Simulation summary

| Crystal | System | Theory | Remark | Result |
|---|---|---|---|---|
| BF* → B* + F* on Ru(0001) | - | rev-vdW-DF2 | not checked against measurements | surface reaction energy ΔE, each adsorbate in its own cell 1.33 eV |
| MoF6_ads + SiH3_ads → MoF5_ads + SiH3F_ads over Mo(110) | - | rev-vdW-DF2 | this method puts whole depositions too far uphill; an adsorbed state has a lower form, perhaps behind a barrier | surface reaction energy ΔE, each adsorbate in its own cell -2.07 eV |
| the reaction RhCl3* + AlH2* → AlH2Cl* + RhCl2* on Rh(111) | - | optB88-vdW//rev-vdW-DF2 | this method puts whole depositions too far uphill; a bond is so stretched that an adsorbate may be little more than its pieces | surface reaction energy ΔE, each adsorbate in its own cell -0.88 eV |
| the reaction Al(C2H5)3Br* + ScBr2* → Al(C2H5)2Br* + Sc(C2H5)Br2* on Al/Sc-terminated Al3Sc(111) | - | optB88-vdW//rev-vdW-DF2 | this method puts whole depositions too far uphill | surface reaction energy ΔE, each adsorbate in its own cell -0.70 eV |
| decomposition of adsorbed Al(CH2CHCH2)I to adsorbed AlI and adsorbed CH2CHCH2 on Al/Co-terminated CoAl(110) | - | RPBE//rev-vdW-DF2 | this method puts whole depositions too far uphill | surface reaction energy ΔE, each adsorbate in its own cell -0.42 eV |
| a-SiO2 (4.1 OH/nm²) | reaction Ru(C6H6)(chd) → Ru(C6H6)* + chd (with further changes of bonds; Ru(C6H6)(chd) = (benzene)(1,3-cyclohexadiene)ruthenium), supercell area of 1.45 nm² | rev-vdW-DF2//r²SCAN+rVV10 | not checked against measurements; one patch of a glass that a learned potential made; other bonds change too; the slab has a lower form | overall energy change of reaction from isolated reactants to isolated products 1.46 eV |
| the reaction AlH* → Al* + H* on Al/Ni-terminated NiAl(110) | - | optB88-vdW//rev-vdW-DF2 | this method puts whole depositions too far uphill | surface reaction energy ΔE, each adsorbate in its own cell 0.37 eV |
| amorphous phase of Hf2Si2O5N2 | reaction Si-O + HF → Si-F + H-O of one molecule with one Si-O bond, 3-bond average, typical sites | r²SCAN+rVV10 | this method missed its lab check on reaction energies; a learned potential made the glass; the search is unsure in glasses with a metal; many such bonds gave no path; at some sites the attacked bond doesn't fully break | product-state energy with the free molecule plus empty glass as the zero of energy (negative = more stable) -0.23 eV |
| SiFI* → SiI* + F* on the Si-terminated tetragonal MoSi2(112) surface | - | optB88-vdW//rev-vdW-DF2 | not checked against measurements; the surface itself rearranges | surface reaction energy ΔE, each adsorbate in its own cell -0.22 eV |
| reaction Rh(acac)(CO)* → Rh(CO)* + acac* on Al/Rh-terminated RhAl(110) | acac: acetylacetonate | optB88-vdW//rev-vdW-DF2 | this method puts whole depositions too far uphill | surface reaction energy ΔE, each adsorbate in its own cell 0.27 eV |
| decomposition of adsorbed CH2OH to adsorbed CH2 and adsorbed OH on Ni/Si-terminated NiSi(111) | - | rev-vdW-DF2 | not checked against measurements | surface reaction energy ΔE, each adsorbate in its own cell -1.61 eV |
| surface reaction Al(CH3)2_ads → Al(CH3)_ads + CH3_ads over Ni(111) | - | r²SCAN+rVV10//rev-vdW-DF2 | this method puts whole depositions too far uphill | surface reaction energy ΔE, each adsorbate in its own cell -0.50 eV |